When alpha-silver gallate (ε_[0001] = +0.8%, uniaxial) is calculated with DFT-PBEsol (remark: doubtful), the hole effective mass (harmonic mean over directions) is 0.654 m_0. We ran DFT-PBEsol on In6GaAlN8 (space group P3m1) (+1.2% biaxial strain in the (0001) plane) and found that its hole effective mass (harmonic mean over directions) is 0.133 m_0, its strain-induced change in total energy is 3.421 meV atom⁻¹ and its avg. in-plane stress (+ = tension) is 3.314 GPa.